DFT results

ωB97M-V//ωB97X-D3(BJ) gives gaseous HfCp2(OMe)⁺ (cation of: bis(cyclopentadienyl)(methoxo)hafnium) a ground-state spin multiplicity (2S + 1) of 1.
ωB97M-V/SMD//B3LYP-D4 with no outer waters predicts that [Mg(C<sub>6</sub>H<sub>5</sub>O<sub>7</sub>)(H<sub>2</sub>O)<sub>3</sub>]⁻(aq) (octahedral, singlet, ligand bound by 1 alcohol OH and 2 carboxyl O, protonated at coordinated alcohol O; ligand, in any protonation state: citrate) has a highest occupied molecular orbital (HOMO) energy of -9.534 eV, an E<sub>LUMO</sub> (possibly a diffuse state) of 0.547 eV, a solvation energy from a continuum solvent model of -507.9 kJ mol⁻¹ and an electric dipole moment with respect to the center of mass of 26.08 D.
r²SCAN+rVV10 predicts that a single copper adatom on Cu(110) under a 1.5% biaxial compressive strain has a d(ad–Cu), shortest, most stable site of 2.34 angstrom, a height above the topmost atom of the clean surface at the most stable adsorption site of 1.12 angstrom, a Bader charge in the ground-state adsorption site of -0.03 e and a magnitude of the Hirshfeld atomic spin population N↑ − N↓ of the adatom at the minimum-energy site of 0.00 Bohr magnetons.
DFT (LDA) predicts that monolayer α-In<sub>2</sub>Se<sub>3</sub> (tetrahedral side up) sliding over monolayer α-In<sub>2</sub>Se<sub>3</sub> (tetrahedral side down) from the AbBcA BaCcB to the AbBcA CbAaC configuration (ε<sub>xx</sub> = ε<sub>yy</sub> = -2%, atomic planes listed from the bottom, A/B/C for anions and a/b/c for cations) (remark: not checked against measurements) has a monolayer 2D elastic constant C11 of 81.7 N/m and a monolayer 2D elastic constant C12 of 34.3 N/m.
HISS + transition-state theory with a kT/h prefactor predicts that the Si dangling bond with one Ge, one O and one Si neighbour near the interface of HfO<sub>2</sub>/SiO<sub>2</sub> on (001)-oriented Si<sub>0.75</sub>Ge<sub>0.25</sub> strained to Si (0.6 Å into the Si0.75Ge0.25 from interface 1, the upper (001) face of Si0.75Ge0.25 against SiO2, total charge 0, reaction: among the atoms of Si-Cl + H2O, a step that breaks Si-Cl and O-H and forms Si-O, Hf-Cl and O-H) (remark: one path at one site in one model; a more direct path may be much lower; not checked against measurements) has a log10 of the zero-point-energy-corrected forward reaction frequency in Hz (s⁻¹) at 125 °C of -10.7, a log10 of the zero-point-energy-corrected forward reaction frequency in Hz (s⁻¹) at 400 °C of -0.8, a log10(k<sub>reverse</sub> [s⁻¹]) at 125 °C, incl. ZPE of -38.6 and a log10(k<sub>reverse</sub> [s⁻¹]) at 400 °C, incl. ZPE of -17.3.
LAK with a full core hole on r²SCAN geometries gives an O atom (neighbours Ga at 1.82 Å (which has 4 O), Ga at 1.86 Å (4 O), In at 2.06 Å (6 O)) in amorphous InGaZnO<sub>4</sub> (defect-free, melt-quenched sample 3, broadened by 1 eV, energy scale aligned to the experimental peak of ZnO) (remark: such values missed their lab check; a learned potential made the glass) an O K-edge onset energy (σ = 0.25 Mb) of 532.50 eV, an E<sub>centroid</sub> (O K-edge XAS, 528–548 eV) of 538.98 eV, an O K-edge NEXAFS peak position (1st of 3) of 537.8 eV, a hν at the 2nd of 3 O K-edge absorption maxima of 539.6 eV and an O K-edge photoabsorption peak location (no. 3 of 3) of 545.8 eV.
ωB97M-V/C-PCM//B3LYP-D4 gives the combined attack of HF and H<sub>3</sub>O⁺ on a B(OH)<sub>2</sub>-OB(OH)<sub>2</sub> cluster representing B<sub>2</sub>O<sub>3</sub> with B–O bond rupture in aqueous medium (reactants plus 3 explicit H2O, preformed etchant complex conc. 1 M, associative mechanism) (remark: this method missed its lab check) a ΔG<sub>RC</sub> relative to isolated reactants (T = 25 °C) of 40.5 kJ mol⁻¹, a G<sub>rel</sub> of the 1st TS (B–F formation with 3-fold H transfer, 25 °C, separated reactants as reference) of 54.9 kJ mol⁻¹, a free energy of intermediate 1 (adduct) at 25 °C with respect to the separated reactants of 16.7 kJ mol⁻¹, a free energy of intermediate 2 (an adduct) with respect to the isolated reactants at 25 °C of 30.5 kJ mol⁻¹, a ΔG(TS3, B–O cleavage) vs. separated reactants at 25 °C of 31.7 kJ mol⁻¹ and a free energy of the product complex with respect to the isolated reactants at 25 °C of 9.7 kJ mol⁻¹.
RPBE on r²SCAN geometries gives the recoil ejection of O from the surface of a-SiO<sub>2</sub> with 1.4 free OH/nm² (momentum imparted along the outward normal to O lying 0.64 Å below the uppermost atom and held to the surface by 2 O-Si bonds, 1.45 nm² surface cell at 0 K) (remark: not checked against measurements; a learned potential made the glass) a neutral O removal energy at frozen geometry of 8.58 eV.
r²SCAN with HSE06 band edges gives a N interstitial (N<sub>i</sub>) in B3 aluminum arsenide (remark: a lower state may be missing) a ZPL energy for hole capture by the -1 charge state of 1.23 eV, a relaxation energy E<sub>rel</sub> (hole capture, initial charge -1) of 0.46 eV, a mean phonon energy ħω for hole capture at q = -1 of 36 meV, a lower bound on the Huang–Rhys factor S for hole capture in charge state -1 of 12.8, a classical energy barrier for hole capture by multiphonon emission at charge -1 of 0.32 eV and an emission linewidth at 300 K for hole capture by the -1 charge state of 0.39 eV.
DFT-r2SCAN predicts that Pt diffusion by exchange with a vacancy in nickel monoaluminide (space group Pm-3m) (Ni-site species + V_Ni pair, chemical-potential range cut off by elemental precipitation or spontaneous vacancies, stability against other compounds not imposed) (remark: this method missed its lab check; diffusion in real samples may be far faster) has a Q with thermal equilibrium vacancies (Ni-rich limit) of 4.01 eV and a Q with thermal equilibrium vacancies (Al-rich limit) of 2.95 eV.
transition-state theory on PBEsol with r²SCAN+rVV10's prefactor gives Cl/α-Al<sub>2</sub>O<sub>3</sub>(0001) (single adatom, clean surface) (remark: the same calculation in r2SCAN+rVV10 missed its lab check on barriers) a hopping rate per path in the easiest direction at 25 °C of 4.9e-07 s⁻¹, a hopping rate per path in the easiest direction at 100 °C of 0.0030 s⁻¹, a hopping rate per path in the easiest direction at 250 °C of 60 s⁻¹ and a hopping rate per path in the easiest direction at 400 °C of 15000 s⁻¹.
CCSD(T)//PBE0-D3(BJ) gives the gas-phase reaction SeH(OMe) → Se + MeOH (remark: not checked against measurements; the products need a change of spin) a ΔH‡_298K for a single step of 162.9 kJ mol⁻¹.
ωB97M-V//r²SCAN+rVV10 gives the etch step (*Si)SiH2F → *SiH + SiHF(g) (SiHF leaving) on Si(111) terminated with one H per outermost Si atom (A = 1.15 nm² per surface cell) (remark: r2SCAN+rVV10 missed its lab check on desorption) a reaction energy to the separated products of 2.22 eV.
r²SCAN+rVV10 predicts that zinc blende AlN with Mg on 4.17% of the cation sites and V on 2.08% of the cation sites (stress-free, one quasi-random Al45Mg2VN48 cell) has an effective coordination of N atoms of 3.9 and a mean N bond length of 1.892 angstrom.
LAK on r²SCAN geometries predicts that an H atom (neighbours Ga at 1.68 Å (which has 2 O), Ga at 1.90 Å (4 O); nearest O at 2.32 and 2.45 Å) at an O vacancy holding one H (charge -1; as H on metal; the missing O was bonded to 4 Ga; nearest metals Ga at 1.2 Å, Ga at 1.5 Å, Ga at 3.2 Å, Ga at 3.4 Å and Ga at 3.4 Å) in amorphous Ga<sub>2</sub>O<sub>3</sub> (remark: such values missed their lab check, which had only other elements; a learned potential made the glass; metals trap two of the electrons, and in HSE06 such forms are almost never as stable as charge +1) has an electric quadrupole coupling constant C_Q of the ²H nucleus of 0.064 MHz and an asymmetry parameter η of the electric field gradient tensor of 0.26.
r²SCAN with HSE06 band edges gives a Ta dopant on an Al site (Ta<sub>Al</sub>) in α-aluminium fluoride (at the chemical-potential limit giving the lowest formation energy, Δμ(Ta) = -0.07 eV, Δμ(Al) = -3.04 eV (elemental references)) (remark: an unsure finite-size correction; not checked against measurements) a ΔE<sub>f</sub>(q = +2) with the Fermi energy at the VBM of -9.28 eV and a ΔE<sub>f</sub>(q = -2) with the Fermi energy at the VBM of 21.78 eV.